DFT results

1. InGa5Al2Sb8 (P1), neutral Sb vacancy (site 1 of 8), 32-atom cell: SOGGA calculated gap between filled and empty levels 0.000 eV
2. Ba2SrAu3In9 (Fmm2, orthorhombic): hybrid DFT (HSE06) (remark: doubtful: it includes the strain energy of another functional's geometry) formation energy -0.53 eV/atom